Computed values

a-InGaZnO (In:Ga:Zn = 2:1:2), In atom (neighbours O at 2.10, 2.10, 2.15, 2.27, 2.34 and 2.34 Å; nearest metal Zn at 2.89 Å; 3.76 Å from the defect) at interstitial H (charge +1; as a hydroxyl; nearest metals Zn at 2.5 Å, Ga at 2.5 Å, Zn at 2.5 Å, In at 2.7 Å and In at 2.7 Å); HSE06 ΔSCF on r2SCAN geometries (remark: not checked against measurements; a learned potential made the glass; includes a lasting rearrangement of the glass; without the cell's charged background, about 0.2 eV higher per unit of positive charge); In 3d core-level shift (CLS) from the mean In binding energy in the pristine film: -0.12 eV
amorphous ternary oxide containing indium and zinc in a mole ratio of 1 to 1, In atom (with a share of the trapped electrons; neighbours O at 2.10, 2.16, 2.24 and 2.61 Å; H at 2.42 Å; nearest metal Zn at 2.63 Å; 1.6 Å from the defect) at an O vacancy with one H 2.0 Å away (charge -1; as H on metal; the missing O was bonded to 1 In and 3 Zn; the metals nearest to the vacant site are In at 1.6 Å, Zn at 1.9 Å, Zn at 2.1 Å, Zn at 2.6 Å and Zn at 3.3 Å); r2SCAN ΔSCF (remark: not checked against measurements; a learned potential made the glass; it may ionize in a larger cell; metals trap two of the electrons, and in HSE06 such forms are almost never as stable as charge +1; without the cell's charged background, about 0.2 eV higher per unit of positive charge); In 3d core-level shift (CLS) from the mean In binding energy in the pristine film: -0.61 eV
amorphous ternary oxide containing indium and gallium in a mole ratio of 2 to 1, In atom (with a share of the trapped electrons; neighbours O at 2.06, 2.08, 2.29, 2.29 and 2.55 Å; nearest metal In at 2.83 Å; 2.67 Å from the defect) at interstitial H (charge -1; as a hydroxyl; nearest metals Ga at 2.5 Å, In at 2.6 Å, In at 2.7 Å, Ga at 2.8 Å and In at 3.5 Å); LAK ΔSCF on r2SCAN geometries (remark: not checked against measurements; a learned potential made the glass; it may ionize in a larger cell; metals trap two of the electrons, and in HSE06 such forms are almost never as stable as charge +1; without the cell's charged background, about 0.2 eV higher per unit of positive charge); In 3d core-level shift (CLS) from the mean In binding energy in the pristine film: -0.42 eV
a-InGaZnO (In:Ga:Zn = 3:2:1), In atom (neighbours O at 2.05, 2.11, 2.13, 2.13 and 2.64 Å; nearest metal In at 3.21 Å; 2.4 Å from the defect) at an O vacancy (charge +2; the missing O was bonded to 2 In, 1 Ga and 1 Zn; nearest metals In at 2.4 Å, In at 2.5 Å, Ga at 2.6 Å, Zn at 2.9 Å and Zn at 3.0 Å); r2SCAN ΔSCF (remark: not checked against measurements; a learned potential made the glass; without the cell's charged background, about 0.2 eV higher per unit of positive charge); In 3d core-level shift (CLS) from the mean In binding energy in the pristine film: 0.44 eV
amorphous ternary oxide containing indium and zinc in a mole ratio of 2 to 1, In atom (neighbours O at 2.06, 2.12, 2.20 and 2.21 Å; H at 1.79 Å; nearest metal Zn at 3.25 Å; 1.79 Å from the defect) at an O vacancy holding one H (charge +1; as H on metal; the missing O was bonded to 4 In; nearest metals In at 2.1 Å, In at 2.2 Å, In at 2.4 Å, In at 2.8 Å and Zn at 3.7 Å); HSE06 ΔSCF on r2SCAN geometries (remark: not checked against measurements; a learned potential made the glass; the structure isn't a minimum in HSE06; without the cell's charged background, about 0.2 eV higher per unit of positive charge); In 3d core-level shift (CLS) from the mean In binding energy in the pristine film: 0.20 eV
amorphous ternary oxide containing indium and zinc in a mole ratio of 1 to 2, In atom (neighbours O at 2.04, 2.06, 2.10, 2.20 and 2.47 Å; nearest metal Zn at 3.18 Å), quenched structure 4, no defects; HSE06 ΔSCF on r2SCAN geometries (remark: not checked against measurements; a learned potential made the glass); In 3d core-level shift (CLS) from the mean In binding energy in the pristine film: 0.14 eV
amorphous ternary oxide containing indium and gallium in a mole ratio of 3 to 1, metal with a share of the trapped electrons at interstitial H (charge -1; with two electrons trapped on metals); LAK ΔSCF on r2SCAN geometries (remark: not checked against measurements; a learned potential made the glass; without the cell's charged background, about 0.2 eV higher per unit of positive charge; most sites may ionize in a larger cell; some sites aren't minima in HSE06; most sites include a lasting rearrangement of the glass; most sites are probably less stable than at charge +1); In 3d binding energy minus its mean value in the defect-free film (averaged over 48 In sites): -0.45 eV; minimum In 3d core-level shift (CLS) across 48 In sites, referenced to the mean In binding energy in the defect-free film: -1.01 eV; highest In 3d core-level shift among 48 In sites, relative to the mean In 3d binding energy of the defect-free film: 0.11 eV; mean shift in In 3d core-electron binding energy (ΔCEBE) across the 11 sites whose first coordination shell is 3 O, measured from the In average in the defect-free film: -0.34 eV; mean shift in In 3d core-electron binding energy (ΔCEBE) across the 24 sites whose first coordination shell is 4 O, measured from the In average in the defect-free film: -0.42 eV; mean shift in In 3d core-electron binding energy (ΔCEBE) across the 13 sites whose first coordination shell is 5 O, measured from the In average in the defect-free film: -0.57 eV
a-InGaZnO (In:Ga:Zn = 4:1:1), In atom (neighbours O at 2.03, 2.08, 2.09 and 2.10 Å; nearest metal In at 3.13 Å; 2.41 Å from the defect) at an O vacancy (charge +2; the missing O was bonded to 4 In; nearest metals In at 2.2 Å, In at 2.4 Å, In at 2.5 Å, In at 2.7 Å and In at 3.6 Å); LAK ΔSCF on r2SCAN geometries (remark: not checked against measurements; a learned potential made the glass; without the cell's charged background, about 0.2 eV higher per unit of positive charge); In 3d core-level shift (CLS) from the mean In binding energy in the pristine film: 0.76 eV
a-InGaZnO (In:Ga:Zn = 3:1:1), In atom (neighbours O at 2.11, 2.15, 2.29, 2.34 and 2.60 Å; H at 1.94 Å; nearest metal Ga at 3.38 Å; 1.94 Å from the defect) at an O vacancy holding two H (charge 0; as two H on metals; the missing O was bonded to 4 In; nearest metals In at 2.1 Å, In at 2.2 Å, In at 2.4 Å, In at 2.6 Å and In at 3.8 Å); LAK ΔSCF on r2SCAN geometries (remark: not checked against measurements; a learned potential made the glass; the structure isn't a minimum in HSE06); In 3d core-level shift (CLS) from the mean In binding energy in the pristine film: 0.53 eV